Simulation summary

Compound, Space group, Method, E_form [eV per atom]
CoNi3Cu2In2, #69, r2SCAN+rVV10, 0.01
Na2SbO3F, #107, RPA@r2SCAN, -1.99
BeZn4S4Se, Imm2, r2SCAN, -0.98
HfPtSSe3, #156, LDA, -0.95